Calculated properties

With SCAN, we obtain for In2Ga4As5Sb (P3m1) (+2% uniaxial strain along [11-20], other dimensions held) a calculated band gap of 0.00 eV. With DFT-PBE, we obtain for ordered Mg0.5Cd0.5S0.5Se0.5 (P3m1, trigonal) (-2.4% biaxial strain in the (10-10) plane, other dimensions held) a lowest optical phonon at the zone centre (negative if imaginary) of 50.71 cm⁻¹, a mean electronic relative permittivity of 5.431 and a long-wavelength refractive index (mean over directions) of 2.330. With PET-OMAD-S (machine-learned potential), we obtain for AuZn3 (Pm-3m, cubic) a shear modulus (Hill average) of 23.18 GPa, a Young's modulus (Hill average) of 65.37 GPa, an elastic constant C11 of 141.1 GPa, an elastic constant C12 of 111.6 GPa, an elastic constant C44 of 31.39 GPa and a Poisson's ratio (Hill average) of 0.410. Calculations on TlScF4 (P4/mmm, tetragonal) (+3% uniaxial strain along [001]) with DFT-PBEsol yield a calculated smallest direct gap of 4.388 eV. Calculations on CuAg7O4 (R-3m, rhombohedral) (+2% biaxial strain in the (10-10) plane) with DFT-PBE yield a volume of 17.9 Å³ per atom. Calculations on Li2ZrSO6 (R3, rhombohedral) with DFT-PBEsol yield a volume of 9.1 Å³ per atom. Calculations on ordered Sn0.4375Ge0.1875Si0.375 (Pm, monoclinic) (+3% biaxial strain in the (010) plane) with r²SCAN+SOC yield a density of states within about 0.4 eV of the Fermi level of 0.162 states/eV per atom. With PET-OMAD-S+D3(BJ) (machine-learned potential), we obtain for ordered MgS0.25Se0.5Te0.25 (Pmm2, orthorhombic) (remark: without LO-TO splitting) a highest zone-center phonon frequency of 340 cm⁻¹.